{"formula": "Au₂YMg", "sg": "P4/mmm, No. 123", "xc": "HSE06 hybrid DFT", "average volume per atom [Å^3/atom]": 20.6}